First-principles data

Compound	Theory	Remark	Result
SiH2F* dissociation to SiH2* + F* on the Ti5Si3(0001) surface exposing both Si and Ti	harmonic transition-state theory on rev-vdW-DF2	this method missed its lab check on barriers; the program warned about an electronic state; the barrier may be too low, as DFT didn't follow the whole path	log10 of the forward rate constant in s⁻¹ (200 °C) 8.6; log10 of the forward rate constant in s⁻¹ (300 °C) 9.4; log10 of the forward rate constant in s⁻¹ (400 °C) 9.9; log10 of the backward rate constant in s⁻¹ (300 °C, per site at unit coverages) 2.8
elementary step cyclo[C(CH2CH3)(SiI3)CHCHCHCH]* → C5H4Et* + SiI3* on CsCl-type RuSi(110) (Ru/Si termination)	harmonic transition-state theory on optB88-vdW//rev-vdW-DF2	the same calculation in rev-vdW-DF2 missed its lab check on barriers; a lower path, on which other bonds change too, may exist; only an estimate, as no saddle converged	log10 of the forward rate constant in s⁻¹ (200 °C) 6.2; log10 of the forward rate constant in s⁻¹ (300 °C) 7.2; log10 of the forward rate constant in s⁻¹ (400 °C) 8.0; log10 of the backward rate constant in s⁻¹ (300 °C, per site at unit coverages) -6.8; log10 of the reaction probability per collision from the gas (300 °C) 0.0
CH2C* → CH2* + C* on N/Ti-terminated TiN(100)	harmonic transition-state theory on rev-vdW-DF2	this method missed its lab check on barriers; the surface itself rearranges; only an estimate, as no saddle converged	log10 of the forward rate constant in s⁻¹ (200 °C) -5.2; log10 of the forward rate constant in s⁻¹ (300 °C) -1.8; log10 of the forward rate constant in s⁻¹ (400 °C) 0.6; log10 of the backward rate constant in s⁻¹ (300 °C, per site at unit coverages) 13.1
the reaction Mo(NH3)Cl5* → MoCl5* + NH3* on Mo/N-terminated β-Mo2N(001)	harmonic transition-state theory on optB88-vdW//rev-vdW-DF2	the same calculation in rev-vdW-DF2 missed its lab check on barriers; only an estimate, as no saddle converged	log10 of the forward rate constant in s⁻¹ (200 °C) 7.8; log10 of the forward rate constant in s⁻¹ (300 °C) 8.8; log10 of the forward rate constant in s⁻¹ (400 °C) 9.4